{"compound": "NbRhSn", "space_group": "F-43m", "system": "+0.75% uniaxial strain along [111]", "method": "PBEsol+SOC", "calculated band gap [eV]": 0.63}
{"compound": "triclinic Cd2PbS2Se", "space_group": "P1", "method": "DFT-PBEsol", "speed of sound (shear waves, polycrystal) [km s⁻¹]": 1.791, "θD^el [K]": 207.4}
{"compound": "monoclinic nickel pyroarsenate (Ni2As2O7)", "space_group": "C2/m", "system": "under an applied pressure of 15 GPa", "method": "mBEEF", "calculated band gap [eV]": 2.19}
{"compound": "hexagonal TiRhP", "space_group": "P-62m", "method": "DFT-PBEsol", "lowest ω_opt(Γ) (< 0 if imaginary) [1/cm]": 104.0}
{"compound": "rhombohedral In2Al2P3As", "space_group": "R3m", "system": "ε_[0001] = +2%, uniaxial", "method": "rev-vdW-DF2", "calculated band gap [eV]": 0.70}
{"compound": "rhombohedral BiSb3Te6", "space_group": "R3m", "method": "r²SCAN+rVV10", "lowest ω_opt(Γ) (< 0 if imaginary) [1/cm]": 16.05}
{"compound": "Na2YBiO4", "space_group": "P2/m", "method": "SevenNet-l3i5 (machine-learned potential)", "K0 [GPa]": 74}
{"compound": "orthorhombic KNaAu2S2", "space_group": "Amm2", "method": "DFT-HSE06", "lowest ω_opt(Γ) (< 0 if imaginary) [1/cm]": 35.08}
{"compound": "rhombohedral SrNiF6", "space_group": "R-3m", "system": "(11-20) in-plane biaxial strain of -1.5%", "method": "DFT-r2SCAN", "static dielectric constant": 8.9}
{"compound": "EuRhGa", "space_group": "P4/nmm", "method": "DFT-PBEsol", "speed of sound (shear waves, polycrystal) [km s⁻¹]": 1.847, "θD^el [K]": 222.3}
{"compound": "cubic Ru3Al", "space_group": "Fm-3m", "method": "AM05", "density of states within about 0.2 eV of the Fermi energy [states/eV per atom]": 0.983, "avg. Fermi velocity vF [10⁵ m/s]": 2.174, "spin polarization near EF [%]": 0.53, "maximum spin magnetic moment on a single atom [Bohr magnetons]": 0.856}
{"compound": "monoclinic Mg5CdO6", "space_group": "P2/m", "system": "fixed Mg5ZnO6 cell", "method": "HSE06+BSE", "binding energy Eb of the lowest-energy direct exciton [eV]": 0.551, "refractive index at 589 nm including excitonic effects": 1.821}
{"compound": "monoclinic Ta2CrMn2V", "space_group": "C2/m", "method": "DFT-r2SCAN", "remark": "doubtful", "magnetic moment per atom [μ_B/atom]": 0.40}
{"compound": "tetragonal TiNb2Sb", "space_group": "P4_2/mmc", "method": "HSEsol", "density of states within about 0.2 eV of the Fermi energy [states/eV per atom]": 0.712}
{"compound": "tetragonal Ta3Mn2Fe", "space_group": "P4/mmm", "system": "fixed V3Mn2Fe cell", "method": "DFT-PBEsol", "remark": "without LO-TO splitting", "highest optical phonon frequency at Γ [1/cm]": 343}
{"compound": "rhombohedral Na2HfSeO6", "space_group": "R-3", "system": "fixed Na2HfTeO6 cell", "method": "MACE-MPA-0 (machine-learned potential)", "remark": "without LO-TO splitting", "highest optical phonon frequency at Γ [1/cm]": 670}